{"compound": "SnAu3Ba3", "space_group": "C2/m", "system": "119Sn nuclear gamma resonance (NGR) spectrum", "method": "r2SCAN", "isomeric shift of Sn referred to CaSnO3 or SnO2 [mm/s]": 2.12, "quadrupole splitting ΔEQ of Sn [mm/s]": -1.10, "EFG Vzz (Sn) [×10²¹ V/m²]": 11.6, "Sn quadrupolar asymmetry parameter ηQ": 0.97}
{"compound": "Sn2Ga2In5", "space_group": "C2/m", "system": "119Sn nuclear gamma resonance (NGR) spectrum", "method": "r2SCAN", "isomeric shift of Sn referred to CaSnO3 or SnO2 [mm/s]": 2.68, "quadrupole splitting ΔEQ of Sn [mm/s]": -0.30, "EFG Vzz (Sn) [×10²¹ V/m²]": 3.57, "Sn quadrupolar asymmetry parameter ηQ": 0.24}
{"compound": "Y3Ru2Sn", "space_group": "P4/mmm", "system": "119Sn Mössbauer spectrum", "method": "r2SCAN", "isomeric shift of Sn referred to CaSnO3 or SnO2 [mm/s]": 2.04, "quadrupole splitting ΔEQ of Sn [mm/s]": 0.57, "EFG Vzz (Sn) [×10²¹ V/m²]": -6.88, "Sn quadrupolar asymmetry parameter ηQ": 0.00}
{"compound": "SrGaSn2", "space_group": "C2/c", "system": "119Sn Mössbauer spectrum", "method": "r2SCAN", "isomeric shift of Sn referred to CaSnO3 or SnO2 [mm/s]": 2.32, "quadrupole splitting ΔEQ of Sn [mm/s]": -0.76, "EFG Vzz (Sn) [×10²¹ V/m²]": 8.24, "Sn quadrupolar asymmetry parameter ηQ": 0.85}
{"compound": "Sn2Au2Sr", "space_group": "I4/mmm", "system": "119Sn nuclear gamma resonance (NGR) spectrum", "method": "r2SCAN", "isomeric shift of Sn referred to CaSnO3 or SnO2 [mm/s]": 2.20, "quadrupole splitting ΔEQ of Sn [mm/s]": 0.92, "EFG Vzz (Sn) [×10²¹ V/m²]": -11.1, "Sn quadrupolar asymmetry parameter ηQ": 0.00}
{"compound": "LiCeSn2Br8", "space_group": "P2/m", "system": "119Sn Mössbauer spectrum", "method": "r2SCAN", "isomeric shift of Sn referred to CaSnO3 or SnO2 [mm/s]": 4.18, "quadrupole splitting ΔEQ of Sn [mm/s]": -0.39, "EFG Vzz (Sn) [×10²¹ V/m²]": 4.22, "Sn quadrupolar asymmetry parameter ηQ": 0.90}
{"compound": "NbTaSn2Te4", "space_group": "P-6m2", "system": "119Sn nuclear gamma resonance (NGR) spectrum", "method": "r²SCAN+rVV10", "isomeric shift of Sn referred to CaSnO3 or SnO2 [mm/s]": 3.15, "quadrupole splitting ΔEQ of Sn [mm/s]": -0.82, "EFG Vzz (Sn) [×10²¹ V/m²]": 9.89, "Sn quadrupolar asymmetry parameter ηQ": 0.00}
{"compound": "SnAuYCa", "space_group": "F-43m", "system": "119Sn nuclear gamma resonance (NGR) spectrum", "method": "r2SCAN", "isomeric shift of Sn referred to CaSnO3 or SnO2 [mm/s]": 1.99, "quadrupole splitting ΔEQ of Sn [mm/s]": 0.00}
{"compound": "CuInSnSe4", "space_group": "Imma", "system": "119Sn Mössbauer spectrum", "method": "r²SCAN+rVV10", "isomeric shift of Sn referred to CaSnO3 or SnO2 [mm/s]": 1.57, "quadrupole splitting ΔEQ of Sn [mm/s]": 0.26, "EFG Vzz (Sn) [×10²¹ V/m²]": -3.08, "Sn quadrupolar asymmetry parameter ηQ": 0.32}
{"compound": "SnNiDy", "space_group": "Pnma", "system": "119Sn nuclear gamma resonance (NGR) spectrum", "method": "r2SCAN", "isomeric shift of Sn referred to CaSnO3 or SnO2 [mm/s]": 1.65, "quadrupole splitting ΔEQ of Sn [mm/s]": -0.84, "EFG Vzz (Sn) [×10²¹ V/m²]": 10.1, "Sn quadrupolar asymmetry parameter ηQ": 0.09}
{"compound": "Y5Sn", "space_group": "Cmmm", "system": "119Sn Mössbauer spectrum", "method": "r2SCAN", "isomeric shift of Sn referred to CaSnO3 or SnO2 [mm/s]": 1.65, "quadrupole splitting ΔEQ of Sn [mm/s]": 0.27, "EFG Vzz (Sn) [×10²¹ V/m²]": -2.92, "Sn quadrupolar asymmetry parameter ηQ": 0.82}
{"compound": "C8H17Cl4N3O4Sn", "space_group": "Ima2", "system": "119Sn nuclear gamma resonance (NGR) spectrum", "method": "r²SCAN+rVV10", "isomeric shift of Sn referred to CaSnO3 or SnO2 [mm/s]": 0.52, "quadrupole splitting ΔEQ of Sn [mm/s]": 0.20, "EFG Vzz (Sn) [×10²¹ V/m²]": -2.34, "Sn quadrupolar asymmetry parameter ηQ": 0.51}
{"compound": "SnIn6Mg", "space_group": "P4/mmm", "system": "119Sn nuclear gamma resonance (NGR) spectrum", "method": "r2SCAN", "isomeric shift of Sn referred to CaSnO3 or SnO2 [mm/s]": 2.91, "quadrupole splitting ΔEQ of Sn [mm/s]": -0.34, "EFG Vzz (Sn) [×10²¹ V/m²]": 4.16, "Sn quadrupolar asymmetry parameter ηQ": 0.00}
{"compound": "SnMgGeCl6", "space_group": "P4_2nm", "system": "119Sn nuclear gamma resonance (NGR) spectrum", "method": "r²SCAN+rVV10", "isomeric shift of Sn referred to CaSnO3 or SnO2 [mm/s]": 4.40, "quadrupole splitting ΔEQ of Sn [mm/s]": 0.24, "EFG Vzz (Sn) [×10²¹ V/m²]": -2.66, "Sn quadrupolar asymmetry parameter ηQ": 0.80}
{"compound": "SnPtHoLi", "space_group": "F-43m", "system": "119Sn nuclear gamma resonance (NGR) spectrum", "method": "r2SCAN", "isomeric shift of Sn referred to CaSnO3 or SnO2 [mm/s]": 1.48, "quadrupole splitting ΔEQ of Sn [mm/s]": 0.00}
{"compound": "SnMoV4", "space_group": "P4/mmm", "system": "119Sn nuclear gamma resonance (NGR) spectrum", "method": "r2SCAN", "isomeric shift of Sn referred to CaSnO3 or SnO2 [mm/s]": 1.58, "quadrupole splitting ΔEQ of Sn [mm/s]": 0.87, "EFG Vzz (Sn) [×10²¹ V/m²]": -10.5, "Sn quadrupolar asymmetry parameter ηQ": 0.00}
{"compound": "Tl2BaSnSe4", "space_group": "I-42m", "system": "119Sn Mössbauer spectrum", "method": "r²SCAN+rVV10", "isomeric shift of Sn referred to CaSnO3 or SnO2 [mm/s]": 1.56, "quadrupole splitting ΔEQ of Sn [mm/s]": -0.03, "EFG Vzz (Sn) [×10²¹ V/m²]": 0.34, "Sn quadrupolar asymmetry parameter ηQ": 0.00}
{"compound": "SnTmKCl6", "space_group": "P312", "system": "119Sn nuclear gamma resonance (NGR) spectrum", "method": "r²SCAN+rVV10", "isomeric shift of Sn referred to CaSnO3 or SnO2 [mm/s]": 4.39, "quadrupole splitting ΔEQ of Sn [mm/s]": -0.17, "EFG Vzz (Sn) [×10²¹ V/m²]": 2.03, "Sn quadrupolar asymmetry parameter ηQ": 0.00}
{"compound": "SnY2K2S6", "space_group": "C2/m", "system": "119Sn nuclear gamma resonance (NGR) spectrum", "method": "r²SCAN+rVV10", "isomeric shift of Sn referred to CaSnO3 or SnO2 [mm/s]": 1.06, "quadrupole splitting ΔEQ of Sn [mm/s]": 0.29, "EFG Vzz (Sn) [×10²¹ V/m²]": -3.42, "Sn quadrupolar asymmetry parameter ηQ": 0.28}
{"compound": "SnZnIrNi", "space_group": "F-43m", "system": "119Sn nuclear gamma resonance (NGR) spectrum", "method": "r2SCAN", "isomeric shift of Sn referred to CaSnO3 or SnO2 [mm/s]": 1.14, "quadrupole splitting ΔEQ of Sn [mm/s]": 0.00}
{"compound": "AgZnSn", "space_group": "C2/m", "system": "119Sn Mössbauer spectrum", "method": "r2SCAN", "isomeric shift of Sn referred to CaSnO3 or SnO2 [mm/s]": 2.48, "quadrupole splitting ΔEQ of Sn [mm/s]": -0.50, "EFG Vzz (Sn) [×10²¹ V/m²]": 5.85, "Sn quadrupolar asymmetry parameter ηQ": 0.41}
{"compound": "Al2SnO4F2", "space_group": "Pnma", "system": "119Sn Mössbauer spectrum", "method": "r2SCAN", "isomeric shift of Sn referred to CaSnO3 or SnO2 [mm/s]": 0.39, "quadrupole splitting ΔEQ of Sn [mm/s]": 0.52, "EFG Vzz (Sn) [×10²¹ V/m²]": -6.21, "Sn quadrupolar asymmetry parameter ηQ": 0.17}
{"compound": "BaSn(PO4)2", "space_group": "C2/m", "system": "119Sn Mössbauer spectrum", "method": "r2SCAN", "isomeric shift of Sn referred to CaSnO3 or SnO2 [mm/s]": -0.21, "quadrupole splitting ΔEQ of Sn [mm/s]": 0.30, "EFG Vzz (Sn) [×10²¹ V/m²]": -3.57, "Sn quadrupolar asymmetry parameter ηQ": 0.08}
{"compound": "CaSn2O10P2", "space_group": "Fddd", "system": "119Sn nuclear gamma resonance (NGR) spectrum", "method": "r2SCAN", "isomeric shift of Sn referred to CaSnO3 or SnO2 [mm/s]": 0.23, "quadrupole splitting ΔEQ of Sn [mm/s]": 2.79, "EFG Vzz (Sn) [×10²¹ V/m²]": -33.5, "Sn quadrupolar asymmetry parameter ηQ": 0.19}